DFT results

At the HSE06 hybrid DFT level, Tl$_{3}$Ce$_{2}$BiS$_{6}$ in C2/m shows a calculated bandgap of 1.83 eV.
According to HSE06 hybrid DFT, BaMnSn2Se4 in Cmcm has a calculated bandgap of 0.93 eV.
According to HSE06 hybrid DFT, RbNiCr$_{2}$O$_{8}$ in P$\bar{3}$ has a calculated bandgap of 1.97 eV.
According to HSE06 hybrid DFT, Mn$_{3}$Fe$_{2}$Sb(PO$_{4}$)$_{6}$ in P1 has a calculated bandgap of 1.67 eV.